- AlScCO [R-3m]: r²SCAN static permittivity 21.9
- KBS2O8 [P4/ncc]: r²SCAN static permittivity 5.1
- BaTeO3 [R3m]: r²SCAN static permittivity 19.2 [measured: BaTeO3 (phase not stated): static permittivity = 10 (ceramic, microwave frequency)]
- Nb2O5 [C2]: r²SCAN static permittivity 58.3 [measured: Nb2O5 (amorphous): static permittivity = 40]
- NaSi2P3 [Cmc21]: r2SCAN+rVV10 static permittivity 11.8
- InBePO4 [Pna21]: r2SCAN+rVV10 static permittivity 19.9
- alpha-NbBiO4: HSE static permittivity 49.2 [measured: static permittivity = 41.5 (ceramic, microwave, with 0.4 wt% B2O3 sintering aid, sintered 960 C)]
- BiNaCl4 [P-1]: r2SCAN+rVV10 static permittivity 17.8
- K2Se3 [Cmc21]: r2SCAN+rVV10 static permittivity 8.6
- Hg2As3I [C2/c]: r2SCAN+rVV10 static permittivity 20.9
- InSbSe2 [R3m]: r²SCAN static permittivity 109.7
- AlGa2Sb3 [Imm2]: r²SCAN static permittivity 14.6
- half-Heusler ZnLiAs [F-43m]: HSE static permittivity 15.8 [measured: static permittivity = 10 (zincblende)]
- HfPbSe3 [Pnma]: r2SCAN+rVV10 static permittivity 24.3
- beta-PbO: r2SCAN+rVV10 static permittivity 75.2 [measured: static permittivity = 25.9 (β-PbO massicot, orthorhombic)]
- vaterite CaCO3 (Ama2 model): r²SCAN static permittivity 7.8 [measured: CaCO3 (calcite, R-3c): static permittivity = 8 (300 K)]